First-principles data

Formula & Symmetry & System & Method & Remark & Result & measured \\
\hline
Sr$_{2}$SiGeH$_{12}$ & No. 166 & - & PBEsol+D3 & - & effective mass of electrons 0.28 mₑ & - \\
6H-Ba$_{4}$Ta$_{2}$O$_{9}$ & No. 176 & magnesium substitutional on barium (site 2 of 3), on 1 of 8 sublattice sites & GW (G0W0@HSE06) & - & computed widest gap in the density of states around E$_{F}$ 5.811 eV; computed ε(lowest unoccupied) − ε(highest occupied) 5.811 eV & - \\
TaVGe & No. 189 & - & SevenNet-l3i5 (machine-learned potential) & - & K$_{0}$ 166 GPa & - \\
La2S2Po & P-3m1 & Sb substituting for Po, 1 in 6 & r2SCAN & - & lattice parameter a 4.751 angstrom; c-axis lattice parameter 7.999 angstrom; mean distance between the dopant and its 6 nearest neighbours 3.480 angstrom; relative change in volume per atom -0.124 % & - \\
CaPS$_{3}$ & No. 14 & germanium substitutional on phosphorus, on 1 of 8 sublattice sites & r²SCAN50 & doubtful & computed widest gap in the density of states around E$_{F}$ 3.486 eV & - \\
La$_{5}$Sn$_{3}$O & No. 69 & - & r²SCAN+rVV10 & - & electronic DOS in a window of about ±0.4 eV centered on the Fermi energy 0.732 states/eV per atom & - \\
CdAs$_{2}$ & No. 14 & - & r2SCAN & - & lattice parameter a 9.934 angstrom; lattice constant b 8.051 angstrom; c-axis lattice parameter 8.458 angstrom; calculated density 5.272 g/cc; ⟨d$_{NN}$⟩ 2.498 angstrom; lattice angle β of the conventional cell 102.4 degrees & CdAs2 (tetragonal, I4122): density 5.88 g/cm³ \\
(0 1 0) Ti$_{3}$Cu$_{2}$Al$_{4}$ surface & No. 12 & film thickness 8.5 Å & HISS & - & electron work function 4.59 eV & - \\